DFT results

tetragonal MgZnCuInS4 (I-4); HSE06 (remark: doubtful: it includes the strain energy of another functional's geometry); excess enthalpy over a mechanical mixture of I-42m Mg2CuInS4 and I-42m Zn2CuInS4 0.773 meV atom⁻¹